When a lithium atom occupying a zinc lattice site in GaInZnO4 (space group R3m) (ordered model, charge -1) is calculated with GGA-PBEsol, the minimum principal value of the onsite force-constant tensor Φii of the lithium atom is 3.8 eV/Å², the Li self-force constant in the principal direction of intermediate stiffness is 3.9 eV/Å² and the largest eigenvalue of the on-site force-constant matrix of Li is 3.9 eV/Å².